Simulation summary

oxygen interstitial close to the amorphous ZrO2/amorphous Al2O3 interface (in amorphous Al2O3, 0.9 Å away from interface 1, relaxed coordination 2 × Al + 1 × Zr in charge state +2 and 3 × Al in charge state -2) was studied in HSE06 (remark: one site in one model; the defect moves or rebonds away from this site; this method missed its lab check), where its 17O isotropic hyperfine interaction at the main spin-bearing atom, charge state +1 equals -56.5 MHz.
oxygen interstitial close to the amorphous HfO2/amorphous InGaZnO4 interface (0.7 Å inward from interface 1 in amorphous InGaZnO4, bonded to 1 In + 1 O at q = +1 and to 1 Ga + 1 In + 1 Zn at q = -2) was studied in HSE06 (remark: one site in one model; the defect moves or rebonds away from this site; its depth differs with its charge; this method missed its lab check), where its 17O isotropic hyperfine interaction at the main spin-bearing atom, charge state -1 equals -67.3 MHz.